CCSD(T)//ωB97X-D3(BJ) gives the H⁻ + CBr<sub>2</sub>⁺ ion-pair channel of gas-phase CHBr<sub>2</sub> under electron impact (remark: not checked against measurements) a thermochemical threshold energy at 0 K of 11.79 eV. r²SCAN-D4//ωB97X-D3(BJ) predicts that the gas-phase ion-pair formation e⁻ + SnMe3(OCH2CF3) → SnMe2(OCH2CF3)⁺ + CH3⁻ + e⁻ (remark: not checked against measurements) has a thermochemical threshold energy at 0 K of 9.37 eV. r²SCAN-D4//ωB97X-D3(BJ) predicts that the gas-phase dissociative ionization e⁻ + SnH3(OSiMe3) → SnH3⁺ + OSiMe3 + 2 e⁻ (remark: not checked against measurements) has a thermochemical threshold energy at 0 K of 11.56 eV. ωB97M-V//ωB97X-D3(BJ) predicts that the gas-phase dissociative ionization e⁻ + In(OMe)3 → In(OMe)2 + OCH3⁺ (rearranged) + 2 e⁻ (remark: not checked against measurements) has a thermochemical threshold energy at 0 K of 9.97 eV. CCSD(T)//ωB97X-D3(BJ) predicts that the I⁻ + SiBrI⁺ ion-pair channel of gas-phase SiBrI<sub>2</sub> under electron impact (remark: not checked against measurements) has a thermochemical threshold energy at 0 K of 7.42 eV. PBE0-D3(BJ)//ωB97X-D3(BJ) gives the loss of H⁻ from GeH<sub>2</sub>F on gas-phase electron attachment to leave neutral GeHF (remark: not checked against measurements) a thermochemical threshold energy at 0 K of 1.28 eV. ωB97M-V//ωB97X-D3(BJ) predicts that the gas-phase dissociative electron attachment e⁻ + InMe2(OCH2CF3) → InMe2 + OCH2CF3⁻ (remark: not checked against measurements) has a thermochemical threshold energy at 0 K of 1.26 eV. ωB97M-V//ωB97X-D3(BJ) gives the gas-phase dissociative electron attachment e⁻ + Ti(MeCp)I3 → TiI3 + MeCp⁻ (remark: not checked against measurements) a thermochemical threshold energy at 0 K of 1.56 eV. CCSD(T)//ωB97X-D3(BJ) predicts that the gas-phase dissociative electron attachment e⁻ + SiCl(NMe2) → SiCl⁻ + NMe2 (remark: not checked against measurements) has a thermochemical threshold energy at 0 K of 2.87 eV. PBE0-D3(BJ)//ωB97X-D3(BJ) predicts that the gas-phase dissociative ionization e⁻ + Mg(NH2)(NEt2) → Mg(NH2)⁺ + NEt2 + 2 e⁻ (remark: not checked against measurements) has a thermochemical threshold energy at 0 K of 10.04 eV. ωB97M-V//ωB97X-D3(BJ) gives the gas-phase dissociative electron attachment e⁻ + TaF3 → TaF2⁻ + F (remark: not checked against measurements; a ground state's spin is unsure) a thermochemical threshold energy at 0 K of 5.19 eV. CCSD(T)//ωB97X-D3(BJ) predicts that the gas-phase dissociative ionization e⁻ + RuI4 → RuI3 + I⁺ + 2 e⁻ (remark: not checked against measurements; includes a large, rough spin-orbit shift) has a thermochemical threshold energy at 0 K of 11.98 eV. r²SCAN-D4//ωB97X-D3(BJ) gives the gas-phase reaction e + IrI(CO)<sub>2</sub> → CO⁺ + IrI(CO) + 2e (remark: not checked against measurements; includes a large, rough spin-orbit shift; a ground state's spin is unsure) a thermochemical threshold energy at 0 K of 16.68 eV. r²SCAN-D4//ωB97X-D3(BJ) predicts that the gas-phase dissociative electron attachment e⁻ + MnBr(CO)2 → Mn(CO)2⁻ + Br (remark: not checked against measurements; a ground state's spin is unsure) has a thermochemical threshold energy at 0 K of 2.58 eV. B2GP-PLYP-D3(BJ)//ωB97X-D3(BJ) gives the gas-phase ion-pair formation e⁻ + Mg(thd) → Mg⁺ + thd⁻ + e⁻ (thd: 2,2,6,6-tetramethyl-3,5-heptanedionato) (remark: not checked against measurements) a thermochemical threshold energy at 0 K of 8.21 eV. PBE0-D3(BJ)//ωB97X-D3(BJ) predicts that the gas-phase dissociative electron attachment e⁻ + C6F14 → CF3CFCF2CF2CF2CF3 + F⁻ (parent molecule: perfluorohexane) (remark: not checked against measurements) has a thermochemical threshold energy at 0 K of 1.47 eV. ωB97M-V//ωB97X-D3(BJ) gives the reaction HOCH<sub>2</sub>CH<sub>2</sub>OH(g) + e⁻ → HOCH<sub>2</sub>CH<sub>2</sub>O⁺(g, rearranged) + H⁻(g) + e⁻ (parent molecule: ethylene glycol) (remark: not checked against measurements) a thermochemical threshold energy at 0 K of 10.06 eV. B2GP-PLYP-D3(BJ)//ωB97X-D3(BJ) predicts that the gas-phase electron-impact dissociative ionization e + Rh(CO)(PF<sub>3</sub>) → Rh(PF<sub>3</sub>)⁺ + CO + 2e (remark: not checked against measurements) has a thermochemical threshold energy at 0 K of 9.53 eV. B2GP-PLYP-D3(BJ)//ωB97X-D3(BJ) predicts that the loss of F⁻ from CFCl on gas-phase electron attachment to leave neutral CCl (remark: not checked against measurements) has a thermochemical threshold energy at 0 K of 1.49 eV. r²SCAN-D4//ωB97X-D3(BJ) predicts that the gas-phase dissociative electron attachment e⁻ + Sn(NH2)4 → Sn(NH2)3⁻ + NH2 (remark: not checked against measurements) has a thermochemical threshold energy at 0 K of 0.94 eV. B2GP-PLYP-D3(BJ)//ωB97X-D3(BJ) predicts that the gas-phase ion-pair formation e⁻ + BH2(OEt) → BH(OEt)⁺ + H⁻ + e⁻ (remark: not checked against measurements) has a thermochemical threshold energy at 0 K of 9.93 eV. r²SCAN-D4//ωB97X-D3(BJ) gives the gas-phase dissociative electron attachment e⁻ + GeCl2(NH3) → GeCl(NH3)⁻ (as loosely held pieces) + Cl (remark: not checked against measurements) a thermochemical threshold energy at 0 K of 3.36 eV. ωB97M-V//ωB97X-D3(BJ) predicts that the gas-phase reaction e + BS → S⁺ + B + 2e (remark: not checked against measurements) has a thermochemical threshold energy at 0 K of 16.12 eV. r²SCAN-D4//ωB97X-D3(BJ) gives the gas-phase electron-impact dissociative ionization e + SiH<sub>2</sub>(OH<sub>2</sub>) → SiH<sub>2</sub>⁺ + H<sub>2</sub>O + 2e (remark: not checked against measurements) a thermochemical threshold energy at 0 K of 9.55 eV. B2GP-PLYP-D3(BJ)//ωB97X-D3(BJ) gives the gas-phase ion-pair formation e⁻ + IrMeF → IrF⁻ + CH3⁺ + e⁻ (remark: not checked against measurements; a ground state's spin is unsure) a thermochemical threshold energy at 0 K of 10.88 eV. r²SCAN-D4//ωB97X-D3(BJ) predicts that the gas-phase dissociative electron attachment e⁻ + SbCl2(OEt) → SbCl(OEt) + Cl⁻ (remark: not checked against measurements) has a thermochemical threshold energy at 0 K of 0.01 eV. PBE0-D3(BJ)//ωB97X-D3(BJ) predicts that the gas-phase ion-pair formation e⁻ + Si(OMe)2(OiPr) → Si(OMe)(OiPr)⁺ + OCH3⁻ + e⁻ (remark: not checked against measurements) has a thermochemical threshold energy at 0 K of 9.58 eV. B2GP-PLYP-D3(BJ)//ωB97X-D3(BJ) gives the gas-phase electron-impact dissociative ionization HfCl<sub>3</sub>I + e⁻ → Cl⁺ + HfCl<sub>2</sub>I + 2e⁻ (remark: not checked against measurements) a thermochemical threshold energy at 0 K of 18.15 eV. ωB97M-V//ωB97X-D3(BJ) gives the gas-phase electron-impact dissociative ionization e + TeBr(NH<sub>2</sub>) → TeBr⁺ + NH<sub>2</sub> + 2e (remark: not checked against measurements) a thermochemical threshold energy at 0 K of 10.99 eV. CCSD(T)//ωB97X-D3(BJ) predicts that the gas-phase dissociative ionization e⁻ + GaMe(OSiH3) → GaMe + SiH3O⁺ (rearranged) + 2 e⁻ (remark: not checked against measurements) has a thermochemical threshold energy at 0 K of 9.35 eV. r²SCAN-D4//ωB97X-D3(BJ) gives the gas-phase dissociative ionization e⁻ + Mo(cod)(CO)3 → Mo(CO)3 + cod⁺ + 2 e⁻ (cod: 1,5-cyclooctadiene) (remark: not checked against measurements) a thermochemical threshold energy at 0 K of 10.63 eV. r²SCAN-D4//ωB97X-D3(BJ) gives the F⁻ + TeO<sub>2</sub>⁺ ion-pair channel of gas-phase TeO<sub>2</sub>F under electron impact (remark: not checked against measurements) a thermochemical threshold energy at 0 K of 9.98 eV.